Calculated properties

At the RPBE level, Sn₄Cu₈Sr₃ (space group P6₃mc) (remark: +0.56 eV and +0.85 eV on other faces) shows a DFT-RPBE ΔΔE_ads(H − O) of 1.07 eV.